Compound  System  Functional  Remark  Result
gaseous Al(NEtMe)2  name: bis(ethylmethylamido)aluminium  ωB97X-D3(BJ)  -  Hirshfeld charge on Al 0.38 e; Hirshfeld charge on each ethylmethylamido ligand -0.19 e; integrated spin density on the Al atom (Hirshfeld partitioning) 0.81; Hirshfeld spin population on each ethylmethylamido ligand 0.1
gaseous AlMe(tBu)  name: (tert-butyl)(methyl)aluminium  ωB97X-D3(BJ)  -  Hirshfeld charge on Al 0.35 e; Hirshfeld charge on the CH₃ ligand -0.19 e; tBu group charge (Hirshfeld) -0.16 e; integrated spin density on the Al atom (Hirshfeld partitioning) 0.76; Hirshfeld spin population of the methyl group 0.10; Hirshfeld spin population on the tert-butyl ligand 0.14
gaseous AlMe(dmae)⁻  singlet, anion of: (2-dimethylaminoethoxo)(methyl)aluminium  ωB97X-D3(BJ)  -  Hirshfeld charge on Al -0.21 e; Hirshfeld charge on the CH₃ ligand -0.40 e; Hirshfeld charge on the 2-dimethylaminoethoxo ligand -0.39 e
gaseous AlH3(AsH3)⁻  doublet, in loosely held pieces, anion of: (arsine)trihydridoaluminium  ωB97X-D3(BJ)  -  Hirshfeld charge on Al 0.09 e; integrated spin density on the Al atom (Hirshfeld partitioning) 0.11
gaseous AlCl(NEtMe)⁺  singlet, rearranged, cation of: chloro(ethylmethylamido)aluminium  ωB97X-D3(BJ)  -  Hirshfeld charge on Al 0.76 e; Hirshfeld charge on Cl -0.06 e
gaseous AlBrI⁺  singlet, cation of: bromoiodoaluminium  ωB97X-D3(BJ)  -  Hirshfeld charge on Al 0.75 e; Hirshfeld charge on Br 0.07 e; Hirshfeld charge on I 0.19 e
gaseous AlH2(SH)⁺  doublet, cation of: dihydrido(sulfanyl)aluminium  ωB97X-D3(BJ)  -  Hirshfeld charge on Al 0.71 e; Hirshfeld charge on each terminal H atom bonded to the central Al -0.09 e; net charge on the sulfhydryl group from Hirshfeld population analysis 0.46 e; integrated spin density on the Al atom (Hirshfeld partitioning) 0.03; Hirshfeld spin population on each terminal H atom bonded to the central Al 0.02; Hirshfeld spin population on the sulfanyl ligand 0.93
gaseous AlH3(PH3)  name: trihydrido(phosphine)aluminium  ωB97X-D3(BJ)  -  Hirshfeld charge on Al 0.24 e; Hirshfeld charge on each terminal H atom bonded to the central Al -0.18 e; Hirshfeld charge on PH3 0.30 e
gaseous AlMe2(nBu)⁺  doublet, cation of: butyldimethylaluminium  ωB97X-D3(BJ)  -  Hirshfeld charge on Al 0.62 e; Hirshfeld partial charge on each Me ligand -0.07 e; Hirshfeld charge on the butyl ligand 0.53 e; integrated spin density on the Al atom (Hirshfeld partitioning) 0.13; Hirshfeld spin population on each methyl ligand 0.05; Hirshfeld spin population on the butyl ligand 0.77
gaseous AlMe2(Me-amd)⁺  doublet, cation of: (N,N'-dimethylacetamidinato)dimethylaluminium  ωB97X-D3(BJ)  -  Hirshfeld charge on Al 0.56 e; Hirshfeld partial charge on each Me ligand -0.14 e; Hirshfeld charge on the N,N'-dimethylacetamidinato ligand 0.73 e; integrated spin density on the Al atom (Hirshfeld partitioning) 0.02; Hirshfeld spin population on each methyl ligand 0; Hirshfeld spin population on the N,N'-dimethylacetamidinato ligand 0.97
gaseous AlHEt2  name: diethylhydridoaluminium  ωB97X-D3(BJ)  -  Hirshfeld charge on Al 0.54 e; charge from Hirshfeld population analysis on the lone H bound to the central Al -0.18 e; net charge on each ethyl moiety from Hirshfeld population analysis -0.18 e
gaseous AlMe(vinyl)⁺  singlet, cation of: methyl(vinyl)aluminium  ωB97X-D3(BJ)  -  Hirshfeld charge on Al 0.94 e; Hirshfeld charge on the CH₃ ligand 0.02 e; Hirshfeld charge of the vinyl ligand 0.04 e
gaseous AlOCl2⁻  singlet, anion of: dichlorooxoaluminium  ωB97X-D3(BJ)  -  Hirshfeld charge on Al 0.40 e; Hirshfeld charge on O -0.74 e; q_Hirshfeld per Cl atom -0.33 e
gaseous AlF3⁻  doublet, anion of: aluminium trifluoride  ωB97X-D3(BJ)  -  Hirshfeld charge on Al 0.17 e; q_Hirshfeld per F atom -0.39 e; integrated spin density on the Al atom (Hirshfeld partitioning) 0.86; Hirshfeld spin density on each fluorine atom 0.05
gaseous AlH2(OEt)  name: ethoxodihydridoaluminium  ωB97X-D3(BJ)  -  Hirshfeld charge on Al 0.56 e; Hirshfeld charge on each terminal H atom bonded to the central Al -0.16 e; Hirshfeld partial charge of the ethoxo group -0.25 e
gaseous AlMe2(tBu)  name: (tert-butyl)dimethylaluminium  ωB97X-D3(BJ)  -  Hirshfeld charge on Al 0.57 e; Hirshfeld partial charge on each Me ligand -0.19 e; tBu group charge (Hirshfeld) -0.18 e
gaseous AlCl2(NH2)⁻  doublet, anion of: amidodichloroaluminium  ωB97X-D3(BJ)  -  Hirshfeld charge on Al 0.11 e; lowest Cl Hirshfeld atomic charge -0.40 e; maximum Cl partial atomic charge (Hirshfeld) -0.38 e; Hirshfeld charge on the NH2 ligand -0.33 e; integrated spin density on the Al atom (Hirshfeld partitioning) 0.77; lowest Hirshfeld spin population on a single Cl atom 0.07
gaseous Al(OH)2  name: dihydroxoaluminium  ωB97X-D3(BJ)  -  Hirshfeld charge on Al 0.48 e; Hirshfeld q(OH) per ligand -0.24 e; integrated spin density on the Al atom (Hirshfeld partitioning) 0.82; Hirshfeld N_α − N_β for each hydroxo ligand 0.09
gaseous AlCl2(NH3)  name: amminedichloroaluminium  ωB97X-D3(BJ)  -  Hirshfeld charge on Al 0.24 e; q_Hirshfeld per Cl atom -0.28 e; net Hirshfeld charge on coordinated NH₃ 0.32 e; integrated spin density on the Al atom (Hirshfeld partitioning) 0.78; Hirshfeld spin density on each chlorine atom 0.08; Hirshfeld spin population on the NH3 ligand 0.07
gaseous AlMe(O2CH)⁺  singlet, cation of: (formato)(methyl)aluminium  ωB97X-D3(BJ)  -  Hirshfeld charge on Al 0.94 e; Hirshfeld charge on the CH₃ ligand 0.03 e; Hirshfeld charge on the formato ligand 0.04 e
gaseous AlH2(NMe2)  name: (dimethylamido)dihydridoaluminium  ωB97X-D3(BJ)  -  Hirshfeld charge on Al 0.50 e; Hirshfeld charge on each terminal H atom bonded to the central Al -0.16 e; Hirshfeld partial charge of the N(CH3)2 ligand -0.18 e
gaseous Al(iPr)2⁻  singlet, anion of: diisopropylaluminium  ωB97X-D3(BJ)  -  Hirshfeld charge on Al -0.13 e; Hirshfeld charge on each isopropyl ligand -0.43 e
gaseous AlH(nPr)⁺  singlet, cation of: hydrido(propyl)aluminium  ωB97X-D3(BJ)  -  Hirshfeld charge on Al 0.81 e; charge from Hirshfeld population analysis on the lone H bound to the central Al -0.08 e; Hirshfeld charge on the propyl ligand 0.27 e
gaseous AlH(OH)  name: hydrido(hydroxo)aluminium  ωB97X-D3(BJ)  -  Hirshfeld charge on Al 0.39 e; charge from Hirshfeld population analysis on the lone H bound to the central Al -0.14 e; OH group charge (Hirshfeld) -0.24 e; integrated spin density on the Al atom (Hirshfeld partitioning) 0.80; Hirshfeld spin population of the monatomic H ligand on the central Al 0.13; spin population (Hirshfeld) of the hydroxido ligand 0.08
gaseous Al(SiMe3)Cl2⁻  doublet, anion of: dichloro(trimethylsilyl)aluminium  ωB97X-D3(BJ)  -  Hirshfeld charge on Al 0.02 e; Hirshfeld charge on the trimethylsilyl ligand -0.30 e; q_Hirshfeld per Cl atom -0.36 e; integrated spin density on the Al atom (Hirshfeld partitioning) 0.72; Hirshfeld spin population on the trimethylsilyl ligand 0.16; Hirshfeld spin density on each chlorine atom 0.07
gaseous AlOF⁺  doublet, cation of: fluorooxoaluminium  ωB97X-D3(BJ)  -  Hirshfeld charge on Al 1.31 e; Hirshfeld charge on O -0.12 e; Hirshfeld charge on F -0.19 e; integrated spin density on the Al atom (Hirshfeld partitioning) 0.07; integrated spin density on the O atom (Hirshfeld partitioning) 0.93; integrated spin density on the F atom (Hirshfeld partitioning) 0.00
gaseous AlMe(vinyl)⁻  singlet, anion of: methyl(vinyl)aluminium  ωB97X-D3(BJ)  -  Hirshfeld charge on Al -0.17 e; Hirshfeld charge on the CH₃ ligand -0.39 e; Hirshfeld charge of the vinyl ligand -0.44 e
gaseous AlH2(OEt)⁻  doublet, anion of: ethoxodihydridoaluminium  ωB97X-D3(BJ)  -  Hirshfeld charge on Al -0.07 e; Hirshfeld charge on each terminal H atom bonded to the central Al -0.24 e; Hirshfeld partial charge of the ethoxo group -0.45 e; integrated spin density on the Al atom (Hirshfeld partitioning) 0.81; Hirshfeld spin population on each terminal H atom bonded to the central Al 0.05; Hirshfeld spin population ρ_s(OEt) 0.08
gaseous AlMe2Cl⁺  doublet, cation of: chlorodimethylaluminium (DMAC)  ωB97X-D3(BJ)  -  Hirshfeld charge on Al 0.73 e; least positive Hirshfeld charge on one methyl ligand 0.04 e; most positive net charge on a single CH3 ligand from Hirshfeld population analysis 0.30 e; Hirshfeld charge on Cl -0.07 e; integrated spin density on the Al atom (Hirshfeld partitioning) 0.12; lowest spin population on any one methyl ligand from Hirshfeld analysis 0.15
gaseous Al(iPr)Cl⁺  singlet, cation of: chloro(isopropyl)aluminium  ωB97X-D3(BJ)  -  Hirshfeld charge on Al 0.89 e; iPr group charge (Hirshfeld) 0.15 e; Hirshfeld charge on Cl -0.04 e
gaseous AlF3(SMe2)  name: (dimethyl sulfide)trifluoroaluminium  ωB97X-D3(BJ)  -  Hirshfeld charge on Al 0.55 e; q_Hirshfeld per F atom -0.32 e; Hirshfeld charge on the dimethyl sulfide ligand 0.40 e
gaseous AlMe3(PH3)⁻  doublet, anion of: trimethyl(phosphine)aluminium  ωB97X-D3(BJ)  the ion is at best metastable  Hirshfeld charge on Al 0.35 e; Hirshfeld partial charge on each Me ligand -0.33 e; Hirshfeld charge on PH3 -0.38 e; integrated spin density on the Al atom (Hirshfeld partitioning) 0.16; Hirshfeld spin population on each methyl ligand 0.04; Hirshfeld spin population (N_α − N_β) of the phosphine moiety 0.77